DFT results

Ag3Ga3Sn2 [Pmm2]
functional: PET-OMAD-S (machine-learned potential)
bulk modulus: 66 GPa

Ca2HfMnBi4 [P-4m2]
functional: DFT-PBE
net moment: 0.4 μB/atom